We ran r2SCAN molecular dynamics on one impact of a neutral 25 eV He atom on bare W(100) (incident along the normal, on a line that passes 1.08 Å from W at the top and 1.44 Å from W 1.5 Å below the top, slab at 0 K, depths below the host's highest atom, negative above it) (remark: one trajectory, not a mean) and found that its kinetic energy of the slab (at 0.4 fs) is 0.00 eV, its kinetic energy of the slab (at 2.2 fs) is 0.00 eV, its kinetic energy of the slab (at 4.1 fs) is 0.00 eV, its kinetic energy of the slab (at 6 fs) is 0.00 eV, its kinetic energy of the slab (at 8 fs) is 0.01 eV and its kinetic energy of the slab (at 10.2 fs) is 0.16 eV.
We ran LAK on r2SCAN geometries on an O atom (bonded to 2 In and 2 Zn; 2.71 Å from the defect) at an O vacancy (charge +2; the missing O was bonded to 1 In and 3 Zn; nearest metals In at 2.0 Å, Zn at 2.0 Å, Zn at 2.3 Å, Zn at 3.1 Å and Zn at 3.2 Å) in low-density amorphous InGaZnO₄ (4.75 g/cm³) (remark: such values missed their lab check; a learned potential made the glass) and found that its quadrupole coupling C_Q of ¹⁷O is -2.78 MHz.
When HfBr₄ on dehydrated amorphous SiO₂ with strained, exposed Si and 1.4 free OH/nm² (molecular adsorption, coverage 0.69 nm⁻²) is calculated with r2SCAN+rVV10 (remark: this method missed its lab check; one small patch, and a learned potential made the glass; the surface is metastable, as it has a lower form; at best metastable, as a reacted form is lower in r2SCAN+rVV10), the adsorption energy (negative if bound) is -1.20 eV.
We ran HSE06 on Al₀.₇₅Sc₀.₂₅N (wurtzite), Ga content 25% of cation sites (fully relaxed Al₂₄Sc₁₂Ga₁₂N₄₈ supercell, one special quasi-random structure) (remark: not checked against measurements) and found that its lattice constant a is 3.235 Å and its lattice constant c is 5.078 Å.
When an ordered monolayer of the alcohol C8H18O (R-OH → RO* + H*, R = octyl, H* on a surface anion) on bare Cu2O(111) is calculated with r2SCAN+rVV10 on rev-vdW-DF2 geometries (remark: not checked against measurements; a non-stoichiometric surface may be more stable; a small difference, which magnifies errors; at one density or more, not every molecule is bonded to the surface; at one density or more, protons moved, so the layer isn't quite the equation's product; at one density or more, includes a rearrangement of the surface), the reaction energy per added molecule (on going from 3.23 to 4.84 per nm², negative if favourable) is -1.5 eV.
We ran PBEsol (partly with r2SCAN force constants) + T-matrix and Boltzmann transport on the point defect Siᵢ in cubic boron monophosphide (uncharged defects, concentration 1×10^20 cm^-3) (remark: the same calculation in r2SCAN missed its lab check; from a small supercell, whose images affect the defect strongly) and found that its reduction of the lattice thermal conductivity at 300 K is 65 % and its added thermal resistivity at 300 K is 3.8 m K/kW.
We ran r2SCAN+rVV10//rev-vdW-DF2 on Ir(CH₂CHCCH₂) on the (111) surface of iridium (remark: the same calculation in rev-vdW-DF2 missed its lab check) and found that its formation energy (against Ir(s), CH4(g) and H2(g)) is 4.74 eV.
We ran DD-PBE0 on HSE06 geometries on the (V(O) + Ti(Hf)) complex in monoclinic hafnium dioxide [P2₁/c] (charge 0, spin 1, on the O site with 3 Hf at a mean 2.08 Å, about C1 symmetry, nucleus: Hf with 6 O at 2.01 to 2.24 Å, 3.35 Å from the atom with the most spin) and found that its net spin on the atom (in its Voronoi cell) is 0.172 electrons.
We ran HSE06 ΔSCF on r2SCAN+rVV10 geometries on an N atom (bonded to 2 C and Zr, and to Mg of the surface; one of 3 alike) of intact adsorbed Zr(NEtMe)4 on bare MgO(100) (coverage 0.71 per nm²) (remark: its lab check passed, but had no case like this) and found that its core-level N 1s binding energy (from the vacuum level of the adsorbate-free surface, calibrated to one measured line) is 402.28 eV.
When the point defect C(B) in hexagonal boron nitride (at the measured lattice, charge 0, spin 1/2, about C3v symmetry, nucleus: B with 3 N at 1.44 to 1.45 Å, 4.33 Å from the atom with the most spin, mean of 3 alike) is calculated with HSE06 (remark: in a test radical the isotropic part was over 25% off the all-electron value), the isotropic ¹¹B hyperfine coupling a is 0.70 MHz and the axial ¹¹B hyperfine coupling b (A∥ = a + 2b) is -0.38 MHz.
When the fcc copper (111) junction containing 3 sulfur atoms per square nanometre at the interface (listed from the bottom up, close-packed rows parallel, the two leads twinned) is calculated with LAK + Landauer transport (remark: the same calculation in r2SCAN missed its lab check on sharp joins of pure metals; an idealized interface), the specific resistance is 0.395 fΩ m², the mean electron reflection probability is 30.6 % and the Landauer conductance per area is 0.7751 ×10¹⁵ S/m².
When the etch step (*Si)3Si(CH3) + H2O(g) + H2O(g) → (*Si)2Si(CH3)(OH) + *SiH + H2O(g) (H2O breaking the Si-Si back bond, with a second H2O as the proton's relay) on Si(111) surface with each topmost Si atom capped by a single CH₃ (1.15 nm² slab model) is calculated with r2SCAN+rVV10 (remark: its k-points omit Γ, so the gap may be too wide), the highest occupied level of the slab (before the step, relative to vacuum) is -4.10 eV, the lowest unoccupied level of the slab (before the step, relative to vacuum) is -2.71 eV, the highest occupied level of the slab (after the step, with any gaseous product gone, relative to vacuum) is -4.33 eV and the lowest unoccupied level of the slab (after the step, with any gaseous product gone, relative to vacuum) is -2.88 eV.
We ran RPBE ΔSCF on r2SCAN+rVV10 geometries on a C atom (in CH3Ga; bonded to 3 H and Ga) of reacted GaMe3 (split into CH3Ga (on Ru), CH3 (on Ru) and CH3 (on Al and Ru)) on pristine RuAl(110) (adsorbate coverage of 1.00 per nm²) (remark: not checked against measurements; other products may be lower) and found that its core-level C 1s binding-energy shift (relative to C bonded to 3 H and Ga in gaseous GaMe3, after adding the adsorbate-free surface's work function) is -1.08 eV.
We ran r2SCAN+rVV10 on one Ar atom in SiN:H (amorphous, H content 20 at.%, model Si₄₄N₆₂H₂₆) (bottleneck in one glass cell, ring composition 8 Si + 8 N, center-to-nearest-atom distance 1.36 Å in the unperturbed host, shortest contact r(Ar···H) = 2.22 Å) (remark: not checked against measurements; the glass is a bond-switching model) and found that its barrier to permeation (highest point of the easiest path through the glass, relative to the free gas) is 2.63 eV, its barrier to diffusion (highest point of the easiest path through the glass, relative to the lowest site) is 2.42 eV and its zero-point correction to the barrier to permeation is 0.03 eV.
We ran r2SCAN+rVV10 on a surface F atom (bonded to Al; accepting an H bond from S; 0.3 Å above the adsorbate-free surface's top heavy atom) beside intact adsorbed H2S on F-terminated amorphous Al₂O₃ (7.2 F nm⁻²) (adsorbate coverage of 0.90 per nm²) (remark: one small patch, and a learned potential made the glass; the surface is metastable, as it has a lower form; a bond of the surface opens) and found that its bond length F-Al is 1.67 Å and its hydrogen-bond length from H to its acceptor (accepted from S) is 2.05 Å.
When a Ga atom (bonded to 5 O at 1.86 to 2.08 Å) in a-In-Ga-O (cation ratio In:Ga = 1:2) (sample 2, generated by quenching, no defect introduced) is calculated with r2SCAN (remark: such values missed their lab check; a learned potential made the glass), the quadrupole coupling C_Q of ⁷¹Ga is -15.5 MHz and the field-gradient asymmetry η is 0.84.
We ran r2SCAN with HSE06 band edges on the point defect Zn(Be) in wurtzite beryllia [P6₃mc] and found that its highest stable charge is 1 e and its lowest stable charge is -2 e.
We ran DD-RSH-CAM on the point defect Hf(W) in 2H-tungsten(IV) selenide (remark: spin-orbit coupling matters here, and is left out; less sure for a partly filled d or f shell; a lower state may be missing) and found that its transition level above valence band (0/-1) is 0.28 eV and its transition level below conduction band (0/-1) is 1.23 eV.
We ran ωB97M-V//ωB97X-D3(BJ) on the gas-phase dissociation Et2S⁺ → CH3CH2SCH2 + CH3⁺ (parent molecule: diethyl sulfide) (remark: not checked against measurements) and found that its dissociation energy at 0 K is 4.88 eV.
When Ti-doped antipolar orthorhombic Pbca Hf₀.₅Zr₀.₅O₂ with 6.25% of the cation sites occupied by Ti (fully relaxed Hf₁₅Zr₁₅Ti₂O₆₄ supercell, one special quasi-random structure) is calculated with r2SCAN+rVV10, the effective coordination number of Ti is 6.4, the mean bond length of Ti is 2.043 Å, the effective coordination number of Hf is 6.9, the mean bond length of Hf is 2.133 Å, the effective coordination number of Zr is 6.8 and the mean bond length of Zr is 2.145 Å.
We ran rev-vdW-DF2 on the dissociation of adsorbed CO into C and O adatoms on Mo(110) at an initial O coverage of 10.7 nm⁻² (lateral cell area: 1.12 nm²) (remark: the layer has a lower arrangement that the search missed; the layer rearranges into a higher form than its reference, and a lower one may exist) and found that its C-O distance in the transition state (breaking bond) is 1.75 Å, its magnitude of the transition state's imaginary frequency (rigid slab) is 505 cm-1, its net Bader charge on the adsorbate in the transition state is -1.80 e and its zero-point correction to the forward barrier is -0.05 eV.
We ran r2SCAN on an O atom (bonded to 2 In and 1 Zn; 2.53 Å from the defect) at an O vacancy holding two H (charge 0; as two H on metals; the missing O was bonded to 3 In and 1 Zn; nearest metals Zn at 1.9 Å, In at 2.1 Å, In at 2.2 Å, In at 2.7 Å and Zn at 3.2 Å) in a-In-Zn-O (cation ratio In:Zn = 1:1) (remark: such values missed their lab check; a learned potential made the glass; the sign means little, as η is near 1) and found that its quadrupole coupling C_Q of ¹⁷O is 3.28 MHz and its field-gradient asymmetry η is 0.91.
When the gas-phase EI fragmentation pathway CrO₂F₂ + e⁻ → CrOF₂ + O⁺ + 2e⁻ is calculated with PBE0-D3(BJ)//ωB97X-D3(BJ) (remark: not checked against measurements; the double hybrid and the other functionals disagree), the thermochemical threshold energy at 0 K is 17.42 eV.
When the reaction In-O + HF → In-F + H-O of one molecule with one In-O bond in a-In₂O₃ (product state at one 2.08 Å bond chosen for a low-energy transition state, attacked In bonded to 5 O, leaving O bonded to 3 In at 118° and 119° to that bond) is calculated with r2SCAN+rVV10 (remark: a learned potential made the glass; other bonds change too; the molecule falls apart with no barrier; the attacked bond doesn't fully break), the Bader charge of the attacked In is 1.99 e, the Bader charge of the leaving O is -1.32 e, the Bader charge of the molecule's F is -0.81 e and the Bader charge of the transferred H is 0.64 e.